Formula  Symmetry  Method  Remark  Result  experimental value
FeTiN2  I41/amd  DFT-r2SCAN  -  incompressibility 254 GPa  -
orthorhombic Fe4Lu6Pd5  Cmmm, #65  DFT-r2SCAN  the magnetic order is undecided  largest local moment 2.85 μB; saturation magnetization 0.00 T; magnitude of the spin polarization at the Fermi level 0.00 %; min(E_non-FM) − E_FM 0.0 meV per magnetic atom  -
tetragonal Nb5Pb2W  P4mm, #99  DFT-r2SCAN  -  density 10.61 g cm⁻³; cohesive energy of the solid 5.59 eV/atom; DOS at the Fermi level 1.016 per eV per atom  -
trigonal Ba5Cl10O8Si4  P-3m1, #164  DFT-r2SCAN  -  magnetization M 0.00 μ_B/atom  -
orthorhombic Li2O3Sn  Fddd, #70  DFT-r2SCAN  -  density 5.02 g cm⁻³; formation energy ΔE_cp relative to the most competing phases -46 meV atom⁻¹; cohesive energy of the solid 4.55 eV/atom  Li2O3Sn (β, C2/c): density 4.98 g/cm³ (single crystal, X-ray density, X-ray diffraction)
Pb2TeI2  R-3m  rev-vdW-DF2  -  density 6.71 g cm⁻³; formation energy ΔE_cp relative to the most competing phases 9 meV atom⁻¹  -
orthorhombic BiN12Ni11TiZr35  Pmm2, #25  DFT-r2SCAN  -  formation energy -1.02 eV/atom  -
B3AsP2  Cc  the study of doping limits (r²SCAN+rVV10, against HSE06's band edges)  -  upper limit of the Fermi level under n-type doping, measured down from the CBM -0.42 eV; lowest Fermi level attainable by p-type doping, referenced to the VBM -0.89 eV  -